Calculated properties

[optB88-vdW//rev-vdW-DF2] the reaction Mo((CH3)3CN)* → Mo* + (CH3)3CN* on Si-terminated Mo5Si3(110) (remark: this method puts whole depositions too far uphill): reaction energy (each species adsorbed separately) = 0.40 eV
[r2SCAN] α-alumina (R-3c), (H_i + C_O) complex, defect charge of +3 (remark: such values missed their lab check, which had only other elements): initial-state Al 2p binding-energy shift from the perfect crystal (one atom 2.0 Å from the defect's centre) = 1.56 eV, initial-state Al 2p binding-energy shift from the perfect crystal (one atom 2.3 Å from the defect's centre) = 1.55 eV, initial-state Al 2p binding-energy shift from the perfect crystal (one atom 2.4 Å from the defect's centre) = 1.42 eV, initial-state Al 2p binding-energy shift from the perfect crystal (one atom 2.8 Å from the defect's centre) = 1.43 eV, initial-state Al 2p binding-energy shift from the perfect crystal (one atom 3.0 Å from the defect's centre) = 1.27 eV
[ωB97X-D3(BJ)] gaseous MoHF3⁻, quartet, anion of: trifluorohydridomolybdenum: Mo-H distance = 1.724 Å, Mo-F distance (center to ligand) = 1.966 Å, smallest F-Mo-F angle = 86 degrees, largest F-Mo-F angle = 132 degrees, smallest F-Mo-H angle = 90 degrees, largest F-Mo-H angle = 109 degrees
[r2SCAN+rVV10] polar orthorhombic (Pca21) HfO2 with La on 6.25% of the cation sites, Al on 6.25% of the cation sites and compensating vacancies on 3.12% of the O sites, stress-free, one quasi-random Hf28La2Al2O62 cell (remark: not checked against measurements; the polar phase is strongly distorted): Hill bulk modulus = 192 GPa, Hill shear modulus = 83 GPa
[RPBE//rev-vdW-DF2] BHF(ads) → BF(ads) + H(ads) on the Mo(321) surface (remark: not checked against measurements): reaction energy (each species adsorbed separately) = -0.47 eV
[RPBE at r2SCAN's lattice] β-silicon nitride, (O_N + C_Si) complex, defect charge 0, Cs point symmetry: mean distance from C to 3 N neighbours (for the defect's C) = 1.455 Å, mean distance from O to 2 Si neighbours (for the defect's O) = 1.648 Å
[rev-vdW-DF2] atomic hydrogen adsorbed on rhodium (111) with nitrogen preadsorbed at 4.0 atoms/nm², periodic surface cell of 1.01 square nanometres: shortest bond from adsorbate H to surface Rh = 1.84 Å
[RPBE//rev-vdW-DF2] AlH3(N(CH3)3) adsorbed on Ir(111) precovered with 11.6 F per nm², periodic surface cell of 1.03 square nanometres (remark: the same calculation in rev-vdW-DF2 missed its lab check on clean surfaces; it may split as it lands): adsorption energy (negative if bound) = -5.17 eV
[r2SCAN+rVV10] fluorinated MgO(111), with 13.1 bridging F per nm², after replacing 3.3 O per nm² by 2 F each, 0.92 nm² cell (remark: a rebuilt layer, which a real surface needn't reach): number of broken back bonds in the cell = 3
[LAK on r2SCAN geometries] a-In–Ga–Zn–O with cation ratio In:Ga:Zn = 5:1:6, O atom (neighbours Zn at 1.95 Å (which has 4 O), Zn at 1.95 Å (4 O), Zn at 2.02 Å (4 O), In at 2.26 Å (6 O); 2.46 Å from the defect) at an O vacancy holding two H (charge +1; as two H on metals; the missing O was bonded to 2 In and 1 Ga; nearest metals Ga at 1.7 Å, In at 2.1 Å, Zn at 3.1 Å, In at 3.3 Å and Zn at 3.3 Å) (remark: a learned potential made the glass; the structure isn't a minimum in HSE06; this form is never the stable one in HSE06): net s spin on the atom (in its PAW sphere) = 0.005 electrons, net p spin on the atom (in its PAW sphere) = 0.102 electrons
[HSE06 ΔSCF on r2SCAN+rVV10 geometries] α-cristobalite SiO2(101) with 4.9 single silanols per nm², Si atom (in Cl4HOSi2; bonded to 3 Cl and Si) of the adsorbed product of the step O-Si(SiCl3)Cl2* + H2O → O-Si(SiCl3)Cl(OH)* + HCl (earlier: Si2Cl6 binds at O-H and loses Cl as HCl; SiCl3 = trichlorosilyl), coverage 0.61 per nm² (remark: its lab check passed, but had no case like this; the product may have lower forms): core-level Si 2p3/2 binding energy (from the vacuum level of the adsorbate-free surface, calibrated to one measured line) = 108.87 eV, core-level Si 2p3/2 binding-energy shift (relative to the substrate's own line) = 0.18 eV
[r2SCAN+rVV10] bare Cu(111), MoO2Cl2 adsorbed on a full inhibitor layer of 3-hexyne (bound by hexyne → C6H9* + ½ H2; 2.7 per nm²), less one molecule per cell,, 1.48 nm² cell: shortest distance from the molecule's Cl to the surface's Cu = 2.44 Å, shortest distance from the molecule's Mo to the surface's Cu = 2.69 Å, height of the precursor's Mo above the undisturbed layer's top heavy atom = -1.1 Å, net Bader charge of the adsorbed molecule = -1.01 e
[r2SCAN] paratellurite (tellurium dioxide), Mo_i center (remark: this charge state isn't settled): distance from the Mo atom to its nearest neighbour, O (charge +6) = 1.70 Å, distance from the Mo atom to its nearest neighbour, O (charge +5) = 1.75 Å, distance from the Mo atom to its nearest neighbour, O (charge +4) = 1.74 Å, distance from the Mo atom to its nearest neighbour, O (charge +3) = 1.79 Å, distance from the Mo atom to its nearest neighbour, O (charge +2) = 1.76 Å, distance from the Mo atom to its nearest neighbour, O (charge 0) = 1.89 Å
[RPBE//r2SCAN+rVV10] otherwise H-terminated Si(001)-(2×1) with rebonded SB steps, reaction SiH4(g) → SiH3* + H* (dissociative adsorption) at the two atoms of the upper terrace's last dimer (bare Si and bare Si), 4.73 nm² simulation cell (remark: not checked against measurements): adsorption energy before reaction (negative if bound) = 0.17 eV, reaction energy (from the separated reactants to the product) = -1.81 eV
[CCSD(T)//ωB97X-D3(BJ)] gas-phase DEA reaction MnF2 + e⁻ → MnF + F⁻ (remark: not checked against measurements): thermochemical threshold energy at 0 K = 2.25 eV
[r2SCAN] a-In-Zn-O (cation ratio In:Zn = 1:2), Zn atom (neighbours O at 1.92, 1.97, 1.97 and 2.22 Å; nearest metal Zn at 2.59 Å; 3.13 Å from the defect) at interstitial H (charge +1; as a hydroxyl; nearest metals Zn at 2.5 Å, Zn at 2.5 Å, In at 2.7 Å, In at 2.9 Å and Zn at 3.1 Å) (remark: not checked against measurements; a learned potential made the glass; includes a lasting rearrangement of the glass; without the cell's charged background, about 0.2 eV higher per unit of positive charge; with the core hole its sign may differ): initial-state Zn 1s binding-energy shift (relative to its element's mean in the defect-free film) = 0.63 eV, initial-state Zn 1s binding-energy shift (relative to the same atom without the defect) = 0.53 eV
[ωB97M-V//PBE0-D3(BJ)] gas-phase reaction Zr(OMe)4(NCMe) → Zr(OMe)4 + MeCN, NCMe: acetonitrile (remark: not checked against measurements): bond dissociation enthalpy at 298 K = 26.4 kJ/mol, Gibbs energy of reaction at 298 K and 1 bar = -10 kJ/mol, Gibbs energy of reaction at 500 K and 1 bar = -38 kJ/mol, Gibbs energy of reaction at 700 K and 1 bar = -64 kJ/mol
[r2SCAN+rVV10] amorphous Ta2O5 with 4.7 OH per nm², reaction Ru(EtCp)(dmpd) → Ru(EtCp)* + dmpd* (Ru(EtCp)(dmpd) = (2,4-dimethylpentadienyl)(ethylcyclopentadienyl)ruthenium), 1.27 nm² cell (remark: this method missed its lab check on barriers; a lower path may exist; one patch of a glass that a learned potential made; the slab has a lower form): activation barrier (from the adsorbed state) = 2.88 eV, transition-state energy (relative to the separated reactants) = 1.41 eV
[scalar-relativistic LDA] isolated system of one neutral zinc atom and one neutral antimony atom, lowest potential curve found, separated-atom asymptote set to zero (remark: not checked against measurements): interaction energy (2.2 Å apart) = -0.337 eV, interaction energy (2.4 Å apart) = -0.569 eV, interaction energy (2.6 Å apart) = -0.605 eV
[LAK + Landauer transport] interstitial O at the (101) twin boundary in C54 TiSi2, 1.24 solute atoms per nm², with a the shortest axis and c the longest (remark: the same calculation in r2SCAN missed its lab check on pure metals' clean boundaries; may not be converged): specific resistance added to the clean boundary's = 0.106 fΩ m², specific resistance = 1.07 fΩ m², mean electron reflection probability = 40.9 %, Landauer conductance per area = 0.3821 ×10¹⁵ S/m²
[PBE0-D3(BJ)//ωB97X-D3(BJ)] encounter complex of Zn(C2H5)2 and (CH3)2NNH2 in the gas-phase protolysis yielding Zn(CH3N(CH3)NH)(C2H5) and C2H6, spin multiplicity 1 (remark: not checked against measurements): enthalpy at 298 K relative to the separated reactants = -43.1 kJ/mol
[transition-state theory on r2SCAN+rVV10] bare (0001) face of ruthenium, reaction MoO2Br2 → MoO2Br* + Br*, 1.01 nm² periodic slab, gas held at 10 Pa (remark: this method missed its lab check on sticking probabilities; an upper limit; no saddle was found): log10 of the reaction probability per collision (250 °C) = 0.0
[r2SCAN + a Boltzmann size-effect model] rock-salt titanium carbide (Fm-3m), monocrystalline with (110) top facet, current flow in the plane of that facet and normal to [1-10], zero surface specularity (remark: not checked against measurements; its bulk resistivity comes from a calculation that missed its lab check): square-wire resistivity at 295 K (5 nm wide) = 41.2 μΩ cm, square-wire resistivity at 295 K (10 nm wide) = 27.7 μΩ cm, square-wire resistivity at 295 K (20 nm wide) = 20.1 μΩ cm
[rev-vdW-DF2//r2SCAN+rVV10] β-ZrF4(-111) surface, reaction Zr* + 4 F* + HCOOH(g) → Zr vacancy + ZrF3(HCOO)(g) + HF(g) at a top Zr atom (originally bonded to 6 F), in-plane supercell area: 1.80 nm2 (remark: r2SCAN+rVV10 missed its lab check on which materials etch): overall reaction energy per atom removed = 2.31 eV